{"formula": "Os (0001) in contact with HfO₂ (100) (polar orthorhombic hafnia type)", "xc": "r²SCAN+rVV10 with HSE06 band edges", "n-type Schottky barrier height [eV]": 2.56}
{"formula": "3C-SiC (100) with a TaV₂ overlayer", "xc": "r²SCAN with HSE06 band edges", "remark": "this method failed its lab check", "n-type Schottky barrier height [eV]": 0.27, "p-type Schottky barrier height [eV]": 1.95}
{"formula": "3C-SiC (110) with a Hf₂Au overlayer", "xc": "r²SCAN with HSE06 band edges", "remark": "this method failed its lab check", "n-type Schottky barrier height [eV]": 0.64, "p-type Schottky barrier height [eV]": 1.58}
{"formula": "CoSi₂ (111)/KNdTe₂ (101̄4) interface", "xc": "r²SCAN+rVV10 with HSE06 band edges", "remark": "this method failed a lab check: a barrier's change between two metals on one substrate; 4f levels left out", "n-type Schottky barrier height [eV]": 0.88, "p-type Schottky barrier height [eV]": 0.70}
{"formula": "AlN (0001) with an YSb overlayer", "xc": "r²SCAN with HSE06 band edges", "remark": "this method failed its lab check", "n-type Schottky barrier height [eV]": 2.43, "p-type Schottky barrier height [eV]": 3.18}
{"formula": "TaB₂ (101̄1)/NiO (100) interface", "xc": "r²SCAN+rVV10 with HSE06 band edges", "remark": "this method failed a lab check: a barrier's change between two metals on one substrate", "n-type Schottky barrier height [eV]": 2.68, "p-type Schottky barrier height [eV]": 1.94}
{"formula": "TbAs (100)/SiC₂N₄ (100) interface", "xc": "r²SCAN+rVV10 with HSE06 band edges", "remark": "this method failed a lab check: a barrier's change between two metals on one substrate; 4f levels left out", "n-type Schottky barrier height [eV]": 3.04, "p-type Schottky barrier height [eV]": 2.52}
{"formula": "O-terminated diamond (110) with a Pt overlayer", "xc": "r²SCAN with HSE06 band edges", "remark": "this method failed its lab check", "n-type Schottky barrier height [eV]": 2.67, "p-type Schottky barrier height [eV]": 2.62}
{"formula": "Ni₂Si (001)/Ca₂Si (001) interface", "xc": "r²SCAN+rVV10 with HSE06 band edges", "remark": "this method failed a lab check: a barrier's change between two metals on one substrate", "n-type Schottky barrier height [eV]": 0.65, "p-type Schottky barrier height [eV]": 0.03}
{"formula": "Rh2Sb on Si(110)", "xc": "r²SCAN with HSE06 band edges", "remark": "this method failed its lab check", "n-type Schottky barrier height [eV]": 0.64, "p-type Schottky barrier height [eV]": 0.48}
{"formula": "P-6m2 WN(0001) on Pnma SrV2O6(001)", "xc": "r²SCAN+rVV10 with HSE06 band edges", "remark": "this method failed a lab check: a barrier's change between two metals on one substrate", "n-type Schottky barrier height [eV]": 0.53, "p-type Schottky barrier height [eV]": 3.68}
{"formula": "AuCu3 on F-terminated diamond(110)", "xc": "r²SCAN with HSE06 band edges", "remark": "this method failed its lab check", "n-type Schottky barrier height [eV]": 1.24, "p-type Schottky barrier height [eV]": 4.05}
{"formula": "AgMg (110) in contact with wurtzite-structured AlN (101̄0)", "xc": "r²SCAN+rVV10 with HSE06 band edges", "n-type Schottky barrier height [eV]": 3.01}
{"formula": "a-BScO₃ on top of GaN", "xc": "r²SCAN with hybrid band edges", "remark": "a learned potential made the glass; this method failed a lab check: barrier for electrons", "CBO (BScO₃ minus GaN) [eV]": 3.042}
{"formula": "AlSb (110) with a CoSi overlayer", "xc": "r²SCAN with HSE06 band edges", "remark": "this method failed a lab check: a barrier's change between two contacts on one III–V crystal; this method failed a lab check: a barrier's change between two nitrides or other such compounds on Si or Ge", "n-type Schottky barrier height [eV]": 0.89, "p-type Schottky barrier height [eV]": 0.68}
{"formula": "AlGaSb₂ (110) with a TaNi₂Ga overlayer", "xc": "r²SCAN with HSE06 band edges", "remark": "this method failed its lab check", "n-type Schottky barrier height [eV]": 0.25, "p-type Schottky barrier height [eV]": 0.60}
{"formula": "ScAl₃ (100)/monoclinic Al₂O₃ (100) interface", "xc": "r²SCAN+rVV10 with HSE06 band edges", "remark": "this method failed a lab check: a barrier's change between two metals on one substrate", "n-type Schottky barrier height [eV]": 1.88, "p-type Schottky barrier height [eV]": 4.76}
{"formula": "ZnS (110) with a ScPd₃ overlayer", "xc": "r²SCAN with HSE06 band edges", "remark": "this method failed its lab check", "n-type Schottky barrier height [eV]": 1.10, "p-type Schottky barrier height [eV]": 2.25}
{"formula": "Cu (111)/ML HfS₂ junction", "xc": "r²SCAN+rVV10 with HSE06 band edges", "remark": "this method failed a lab check: a barrier's change between two contacts, against spectra", "n-type Schottky barrier height [eV]": 0.245, "p-type Schottky barrier height [eV]": 1.808}
{"formula": "Si (100) with a Ni₂Si overlayer, with segregated Cl", "xc": "r²SCAN with HSE06 band edges", "remark": "this method failed its lab check", "n-type Schottky barrier height [eV]": 0.53, "p-type Schottky barrier height [eV]": 0.59}
{"formula": "InAlAs₂ (001) with an YB₂ overlayer", "xc": "r²SCAN with HSE06 band edges", "remark": "this method failed its lab check", "n-type Schottky barrier height [eV]": 0.33, "p-type Schottky barrier height [eV]": 1.03}
{"formula": "(010)-oriented NiSi contact on (001)-oriented silicon, with sulfur substituted for silicon at the interface", "case": "1.69×10¹⁴ per cm²", "xc": "DFT-HSE06", "remark": "a nearly equal site gives another shift; this method puts another site lower; an idealized interface; the same calculation in r2SCAN failed its lab check", "barrier height for electrons (Φ_B,n) [eV]": 0.42, "SBH for holes [eV]": 0.73}
{"formula": "TaRu (101)/BaZrO₃ (100) interface", "xc": "r²SCAN+rVV10 with HSE06 band edges", "remark": "this method failed a lab check: a barrier's change between two metals on one substrate", "n-type Schottky barrier height [eV]": 0.85, "p-type Schottky barrier height [eV]": 3.83}
{"formula": "WC (101̄0)/YF₃ (010) interface", "xc": "r²SCAN+rVV10 with HSE06 band edges", "remark": "this method failed a lab check: a barrier's change between two metals on one substrate", "n-type Schottky barrier height [eV]": 4.86, "p-type Schottky barrier height [eV]": 5.45}
{"formula": "monolayer WS2 on Cu3Au(111)", "xc": "r²SCAN+rVV10 with HSE06 band edges", "remark": "this method failed a lab check: a barrier's change between two contacts, against spectra", "n-type Schottky barrier height [eV]": 0.645, "p-type Schottky barrier height [eV]": 1.421}
{"formula": "ScRh3 on SiGe(001)", "xc": "r²SCAN with HSE06 band edges", "remark": "this method failed its lab check", "n-type Schottky barrier height [eV]": 0.76, "p-type Schottky barrier height [eV]": 0.27}
{"formula": "AlGaN₂ (0001̄) with a TiSi₂ overlayer", "xc": "r²SCAN with HSE06 band edges", "remark": "this method failed its lab check", "n-type Schottky barrier height [eV]": 1.34, "p-type Schottky barrier height [eV]": 2.84}
{"formula": "monolayer MoSe2 on Ru(10-10)", "xc": "r²SCAN+rVV10 with HSE06 band edges", "remark": "this method failed a lab check: a barrier's change between two contacts, against spectra", "n-type Schottky barrier height [eV]": 0.831, "p-type Schottky barrier height [eV]": 0.974}
{"formula": "Li (110) in contact with Al₂O₃ (112̄0) (corundum type)", "xc": "r²SCAN+rVV10 with HSE06 band edges", "n-type Schottky barrier height [eV]": 2.55}
{"formula": "Si (111) with a Sc₅Si₃ overlayer, with segregated Mg", "xc": "r²SCAN with HSE06 band edges", "remark": "this method failed its lab check", "n-type Schottky barrier height [eV]": 0.21, "p-type Schottky barrier height [eV]": 0.91}
{"formula": "YSe (100)/Nd₂O₂S (0001) interface", "xc": "r²SCAN+rVV10 with HSE06 band edges", "remark": "this method failed a lab check: a barrier's change between two metals on one substrate; 4f levels left out", "n-type Schottky barrier height [eV]": 0.58, "p-type Schottky barrier height [eV]": 3.31}
{"formula": "a-Sn₀.₈Zr₀.₂O₂ on top of ML MoSe₂", "xc": "r²SCAN with hybrid band edges", "remark": "a learned potential made the glass; this method failed its lab check", "CBO (Sn₀.₈Zr₀.₂O₂ minus MoSe₂) [eV]": -1.094, "VBO (barrier for holes from MoSe₂ into Sn₀.₈Zr₀.₂O₂) [eV]": 2.785}